| formula | space group | system | method | remark | result |
|---|---|---|---|---|---|
| β-TaNO(001) slab | - | 10.3 Å thick | DFT (LDA) | - | IP 7.25 eV |
| In2GaAs3 | P3m1 | (11-20) surface, 4.2 Å film | DFT (r2SCAN) | - | IP 5.37 eV |
| InGaS2 | P-3m1 | - | PBE+D3(BJ) | - | calculated direct band gap 1.004 eV |
| CdGeI₄ | Pm | 2D sheet, 1L nanosheet | HSE06@PBE | - | calculated bandgap 2.71 eV |
| Hf₈N₅ | P4̄m2 | neutral nitrogen vacancy (site 1 of 4), 26-site supercell | DFT (r2SCAN) | - | avg. 1NN radial relaxation around the defect (+ outward, − inward) 0.034 Å; displacement d_max of the most displaced host atom 0.071 Å |
| orthorhombic platinum monosilicide | Pnma | arsenic replacing silicon, sublattice concentration 1/16 | DFT-PBE | - | density of states within about 0.4 eV of the Fermi energy 0.281 states/eV per atom |
| FeSi-type ruthenium monosilicide | - | neutral ruthenium vacancy, in the silicon-rich limit, using a cell of 32 atoms | DFT (LDA) | - | E_f 0.22 eV |
| CdTi₅Y₃Si₆ | P31m | - | DFT (r2SCAN) | - | density of states within about 0.4 eV of the Fermi energy 0.483 states/eV per atom; electron spin polarization in an energy window around E_F 12.68 %; maximum local spin moment 0.742 Bohr magnetons |
| YHfCoNi | Pmc21 | (010) surface, 15.4 Å film | DFT-PBE | - | surface energy σ 1.44 J/m² |
| ScCsBrCl₂ | P4/mmm | - | DFT-PBE | - | density of states within about 0.4 eV of the Fermi energy 0.593 states/eV per atom; Voigt–Reuss–Hill shear modulus 17.73 GPa; isotropic Young's modulus in the Voigt–Reuss–Hill (VRH) scheme 44.71 GPa; highest Γ-point phonon frequency of the simulation cell 258.9 1/cm |
| Ti₃NbSi₃Ge | Pm | neutral hydrogen in an interstitial position, 32-atom cell, μ_i = μ_i(pure element) | DFT-PBE | doubtful: it includes the strain energy of another functional's geometry | E_f 0.27 eV |
| AlCu(112̄0) slab | R3̄m | 4.1 Å thick | DFT (r2SCAN) | - | WF 4.63 eV |
| Th2GaH4 | I4/mcm | Sn substituting for Ga, 1 in 6 | DFT-PBEsol | - | ΔE_sub -0.35 eV |
| L12-ordered CuAu₃(111) slab | - | 4.6 Å thick | DFT-PBE | - | WF 5.22 eV |
| ordered SnS₁.₇₅Se₀.₂₅ | Pm | neutral tin self-interstitial, 24-site supercell | PBE+D3 | - | calculated occupied-unoccupied gap 0.000 eV |
| Al₂CS(112̄0) slab | R3m | 10.4 Å thick | HSEsol | - | IP 5.31 eV |
| ordered Hf₀.₅Zr₀.₅O₂(100) slab | Pmmn | 8.9 Å thick | HSE06@PBE | - | EA 1.39 eV |
| In₂RbCsBr₃F₃ | R3m | - | PET-MAD-S 1.6 (machine-learned potential) | - | mean atomic volume 28.0 Å³ per atom |
| Pb2ZrHfO6 | I4/m | - | DFT-PBEsol | - | mean atomic volume 13.8 Å³ per atom |
| ordered Si₀.₁₂₅Ge₀.₈₇₅ | R3m | neutral germanium vacancy (site 1 of 3), 32-atom supercell at +1.6% (111) epitaxial strain | GFN1-xTB (tight binding) | - | calculated occupied-unoccupied gap 0.000 eV |
| ordered Al₀.₅In₀.₂₅Ga₀.₂₅Te₀.₅Se₀.₅ | C2 | - | DFT (LDA) | - | calculated bandgap 0.00 eV |
| Au₄Ti(110) slab | I4/m | 4.5 Å thick | DFT (r2SCAN) | - | density of states within about 0.2 eV of the Fermi energy 0.682 states/eV per atom |
| GaBAsN | Cm | - | DFT-PBEsol | - | Voigt–Reuss–Hill shear modulus 94.82 GPa; isotropic Young's modulus in the Voigt–Reuss–Hill (VRH) scheme 233.2 GPa; highest Γ-point phonon frequency of the simulation cell 876.9 1/cm; energy relative to the composition-weighted average of GaBN₂ and GaBAs₂ in their P3m1 forms 61.59 meV per atom; ν_H 0.230; v_L (polycrystal) 6.926 km s⁻¹ |
| Hf₃Si₃N₈ | Imm2 | - | DFT-PBEsol | - | density 7.802 g/cm³; mean NN distance 1.871 Å; cell parameter a 5.707 Å; unit-cell edge length b 6.184 Å; c-axis lattice parameter 8.825 Å; average distance from Hf to its 4 nearest neighbors 2.106 Å |